Simulation summary

r2SCAN predicts that Cd5ZnSe2Te4 (space group P3m1) has a formation enthalpy of -0.6 eV atom⁻¹.